DFT results

According to HSE06 (relaxed in HSE06), O interstitial in amorphous InGaZnO4 (at a site where it rests at charge 0 as a peroxide ion, with O bonded to Ga at 2.05 Å, and O bonded to In at 2.15 Å, In at 2.21 Å, In at 2.65 Å) (remark: a learned potential made the glass; not checked against measurements, and a related check on crystals missed; the RPA puts such levels lower in energy; one site in one model) has an Ec − ε(2-/0) of 0.76 eV.